Calculated properties

| Formula | Space group | Functional | N(E) within ~0.2 eV of E_F [states/eV per atom] | Average Fermi velocity [10⁵ m/s] |
|---|---|---|---|---|
| PtNi2Ga | I-4m2 | r²SCAN | 1.266 | 2.186 |